Calculated properties

When Ag2GaInZn2 [Pm] is calculated with HSEsol, the calculated band gap is 0.00 eV.

We ran r²SCAN on Al2Mg4NiPd [P-6m2] (3 + 3 superlattice) and found that its volume is 17.3 Å³/atom.

When At4CdMg [I-4] (1 + 1 superlattice) is calculated with PET-MAD-S 1.6 (machine-learned potential) (remark: doubtful: it relaxed to a cell whose proportions differ from the given one's by over 8%), the formation energy is -0.89 eV/atom.

When IrMnPt2 [P4/mmm] is calculated with WC (remark: not the ground state; doubtful: it includes the strain energy of another functional's geometry), the formation energy is -0.17 eV/atom.

We ran r²SCAN on HfTiAs [Cmm2] (2 + 2 superlattice) and found that its density of states within about 0.4 eV of the Fermi level is 0.626 states/eV per atom.

We ran LDA on B2 MoW (1 + 1 superlattice) and found that its elastic Debye temperature is 415.0 K.

When NbO4Ru [Pmn21] (2 + 2 superlattice) is calculated with GGA-PBEsol, the density of states within about 0.4 eV of the Fermi level is 0.456 states/eV per atom.

We ran RPA@r²SCAN on AlBi2Sr [P4/mmm] and found that its formation energy is -0.33 eV/atom.

When AgSbSe [Pnma] is calculated with LAK, the calculated band gap is 0.39 eV.

We ran r²SCAN on PtSe2 [Pa-3] and found that its formation energy is -0.21 eV/atom.

We ran LDA on Ag2AlGaO4 [P-3m1] (3 + 3 superlattice) (remark: doubtful: it includes the strain energy of another functional's geometry) and found that its formation energy is -1.98 eV/atom.

When ScNbC2 [P63/mmc] is calculated with LDA, the density of states within about 0.4 eV of the Fermi level is 0.273 states/eV per atom.

When LaBrClI [P-1] (2 + 2 superlattice) is calculated with HSE, the hole mass (harmonic mean over directions) is 1.355 m_e.

When zinc-blende GeSi is calculated with GFN1-xTB (tight binding), the bulk modulus is 76 GPa.

When LaCuAuGaGe [Imm2] (1 + 1 superlattice) is calculated with HSE, the formation energy is -0.65 eV/atom.

When ScBi [P63/mmc] is calculated with GGA-PBEsol, the formation energy is -0.74 eV/atom.

We ran r²SCAN on BiTaO4 [P2/c] and found that its formation energy is -2.43 eV/atom.

We ran MACE-MPA-0+D3(BJ) (machine-learned potential) on CdO6Ti2Zn [R3] (2 + 2 superlattice) and found that its volume is 11.0 Å³/atom.

We ran rSCAN on an ultrathin sheet of GeSnTe2 (two layers, parallel, Sn over a deeper Te) (remark: doubtful) and found that its work function is 4.99 eV.

When Ti2Fe4AlGa [P4/mmm] (1 + 1 superlattice) is calculated with LDA, the density of states within about 0.4 eV of the Fermi level is 1.066 states/eV per atom, the spin polarisation near the Fermi level is -38.44 % and the largest spin moment on one atom is 0.402 μB.

We ran LDA on CsGa2KPb2 [P4mm] and found that its calculated band gap is 0.00 eV.

We ran GGA-PBEsol on In2NiPdPt2Y2 [P3m1] (1 + 1 superlattice) and found that its density of states within about 0.4 eV of the Fermi level is 0.569 states/eV per atom.

We ran PET-OMAD-S (machine-learned potential) on CdZn5Se3S3 [R3] (1 + 1 superlattice) and found that its bulk modulus is 65 GPa.

When β-CCuNS [R3m] is calculated with HSE, the hole mass (harmonic mean over directions) is 0.685 m_e.

When Cu2Ni2RhTi [Imm2] (1 + 1 superlattice) is calculated with SOGGA (remark: doubtful: the average over energy may be far from the value at the Fermi level itself, and can even change the other way), the density of states within about 0.4 eV of the Fermi level is 0.922 states/eV per atom.

When AgAuO4P2 [Pm] (2 + 2 superlattice) is calculated with r²SCAN+D3(BJ), the formation energy is -1.22 eV/atom.

We ran SevenNet-l3i5 (machine-learned potential) on Au2Li2Ni [P4/mmm] (1 + 1 superlattice) and found that its bulk modulus is 68 GPa.

When Sc2Ag2Cu2InGa [P-4m2] (2 + 2 superlattice) is calculated with GGA-PBEsol, the volume is 16.5 Å³/atom.

We ran LDA on KNaIn2As2 [P21/m] (2 + 2 superlattice) (remark: doubtful: the gap is so narrow that the bands may be inverted) and found that its mean electron effective mass is 0.09 m_e.

We ran r²SCAN on Ga2SbAs [P3m1] (4 + 4 superlattice) and found that its density is 5.412 g/cm³, its mean distance to the nearest neighbour is 2.528 Å, its lattice constant a is 4.165 Å, its lattice constant c is 27.46 Å, its mean distance from As to its 4 nearest neighbours is 2.511 Å and its mean distance from Sb to its 4 nearest neighbours is 2.609 Å.

When Hf2Ti2Te3Se3 [Pm] (1 + 1 superlattice) is calculated with GGA-PBEsol, the volume is 22.8 Å³/atom.

When Fe2Li2NbSn2Ta [P-4m2] (1 + 1 superlattice) is calculated with HSE, the calculated band gap is 1.25 eV.